When tetragonal ordered Sn0.5Ge0.5Se [P4/mmm] is calculated with rev-vdW-DF2, the highest Γ-point phonon frequency of the simulation cell is 118.4 cm^-1.

When tetragonal Ti4Ba2PbSrO12 [I4/mmm] is calculated with MACE-MPA-0 (machine-learned potential), the highest Γ-point phonon frequency of the simulation cell is 744.9 cm^-1.

When a sheet of ordered Al0.75Ga0.25N is calculated with r²SCAN, the highest Γ-point phonon frequency of the simulation cell is 898.0 cm^-1.

When monoclinic Pb6SeS2Te3 [Cm] is calculated with PET-MAD-S 1.6 (machine-learned potential), the highest Γ-point phonon frequency of the simulation cell is 187.9 cm^-1 and the energy relative to the composition-weighted average of Pb2SeTe and Pb2STe in their Cm forms is 3.293 meV/atom.

When Zn4SeS3 [P-43m] is calculated with rev-vdW-DF2, the highest Γ-point phonon frequency of the simulation cell is 304.8 cm^-1 and the energy relative to the composition-weighted average of ZnS and ZnSe in their F-43m forms is 4.600 meV/atom.

We ran GGA-PBE on zinc-blende Si0.5Ge0.5 [F-43m] and found that its highest Γ-point phonon frequency of the simulation cell is 399.1 cm^-1.

We ran PET-MAD-S 1.6 (machine-learned potential) on cubic ordered Al0.75Ga0.25Sb [P-43m] and found that its highest Γ-point phonon frequency of the simulation cell is 323.1 cm^-1 and its energy relative to the composition-weighted average of GaSb and AlSb in their F-43m forms is 4.137 meV/atom.

When K2TeCl6 [Fm-3m] is calculated with GGA-PBE, the highest Γ-point phonon frequency of the simulation cell is 284.1 cm^-1.

We ran revPBE on rhombohedral BiVNa2O6 [R3] and found that its highest Γ-point phonon frequency of the simulation cell is 687.0 cm^-1.

We ran MACE-MPA-0 (machine-learned potential) on orthorhombic TiZrPbSrO6 [Pmm2] and found that its highest Γ-point phonon frequency of the simulation cell is 736.4 cm^-1.

We ran GGA-PBE on Sn2SiGe3 [Cmc21] and found that its highest Γ-point phonon frequency of the simulation cell is 365.2 cm^-1 and its energy relative to the composition-weighted average of SiGe and SnGe in their P63mc forms is 9.926 meV/atom.

When a sheet of ordered Hf0.5Zr0.5SnSe4 is calculated with PET-MAD-S 1.6 (machine-learned potential), the highest Γ-point phonon frequency of the simulation cell is 252.5 cm^-1 and the mixing energy relative to isostructural ZrSnSe4 and HfSnSe4 sheets is -0.679 meV/atom.

When tetragonal SnZrSrBaO6 [I4/mmm] is calculated with rigid-ion Morse (force field), the highest Γ-point phonon frequency of the simulation cell is 954.6 cm^-1.

We ran MACE-MPA-0 (machine-learned potential) on monoclinic SnZrHf2Sr4O12 [P2/m] and found that its highest Γ-point phonon frequency of the simulation cell is 762.5 cm^-1 and its energy relative to the composition-weighted average of Sr2HfZrO6 and Sr2HfSnO6 in their Pmna forms is -3.814 meV/atom.

When GeO2 [P6322] is calculated with r²SCAN, the highest Γ-point phonon frequency of the simulation cell is 1090 cm^-1.

When rhombohedral potassium germanium triiodide [R3m] is calculated with LDA, the highest Γ-point phonon frequency of the simulation cell is 173.2 cm^-1.

We ran PET-OMAD-S (machine-learned potential) on tetragonal ordered Cs0.5Rb0.5Cl0.5Br0.5 [P4/mmm] and found that its highest Γ-point phonon frequency of the simulation cell is 107.3 cm^-1 and its energy relative to the composition-weighted average of Cs2ClBr and Rb2ClBr in their P4/mmm forms is 4.451 meV/atom.

We ran LDA on AsI3 [R-3] and found that its highest Γ-point phonon frequency of the simulation cell is 207.9 cm^-1.

We ran GGA-PBEsol on monoclinic Ti3GeO8 [P2] and found that its highest Γ-point phonon frequency of the simulation cell is 793.6 cm^-1 and its energy relative to the composition-weighted average of GeO2 and TiO2 in their Pbcn forms is 8.003 meV/atom.

We ran GGA-PBEsol on orthorhombic PbSn5S4Se2 [Amm2] and found that its highest Γ-point phonon frequency of the simulation cell is 192.8 cm^-1.

When BaScAlB2O7 [R3] is calculated with r²SCAN, the highest Γ-point phonon frequency of the simulation cell is 1287 cm^-1 and the energy relative to the composition-weighted average of BaAl2B2O7 and BaSc2B2O7 in their R32 forms is 3.917 meV/atom.

We ran MACE-MPA-0 (machine-learned potential) on Bi2O2Te [Fmmm] and found that its highest Γ-point phonon frequency of the simulation cell is 438.1 cm^-1.

When orthorhombic CdMgCa3O5 [Imm2] is calculated with MACE-MPA-0 (machine-learned potential), the highest Γ-point phonon frequency of the simulation cell is 529.6 cm^-1 and the energy relative to the composition-weighted average of Mg4CdO5 and Ca4CdO5 in their Immm forms is 40.57 meV/atom.

When orthorhombic ZnCaSrN2 [Cmcm] is calculated with optB88-vdW, the highest Γ-point phonon frequency of the simulation cell is 645.6 cm^-1 and the energy relative to the composition-weighted average of Ca2ZnN2 and Sr2ZnN2 in their I4/mmm forms is 26.63 meV/atom.